compound	case	method	remark	result
clean AlN(0001)-2×2 with Al adatoms	reaction Si2H6(g) → SiH3* + SiH3* (dissociative adsorption; SiH3 goes to the Al adatom and SiH3 to the Al rest atom) at an adatom and the nearest rest atom (bare Al and bare Al), 1.00 nm² cell	r²SCAN+rVV10	the saddle may be that of another motion	ZPVE correction to ΔE‡ referenced to the adsorbed reactants -0.01 eV; change in zero-point energy from the separated reactants to the transition state 0.01 eV
a-InGaZnO (In:Ga:Zn = 3:2:1)	O atom (bonded to 2 In, 1 Ga and 1 Zn at 2.01 to 2.19 Å), defect-free, melt-quenched sample 5	HSE06 on r²SCAN geometries	such values missed their lab check; a learned potential made the glass	¹⁷O quadrupolar coupling constant C_Q -2.88 MHz
gas-phase reaction RuCp2 + Si(NH2)(OSiH3)3 → Ru(NH2)Cp + Si(OSiH3)3(cyclo[CHCHCHCHCH])	second reactant: a molecular model of an amino group on oxide; surface modeled: silicon oxynitride	ωB97M-V//ωB97X-D3(BJ)	not checked against measurements	enthalpy change of the reaction at 298 K 337.0 kJ/mol; Δ_rG(100 °C, 1 bar) 327.0 kJ/mol; Δ_rG(200 °C, 1 bar) 324.3 kJ/mol; Δ_rG(300 °C, 1 bar) 321.7 kJ/mol; Δ_rG(400 °C, 1 bar) 319.0 kJ/mol
tetragonal rutile tin dioxide	N incorporated on the O sublattice (N(O)), total spin moment of 2 μB in the +3 charge state and 1 μB in the +2 charge state	HISS	it has rearranged away from the named sites; one charge is never the lowest (negative U); such values missed their lab check	free-to-bound emission linewidth at 0 K (electron capture in charge state +3) 0.60 eV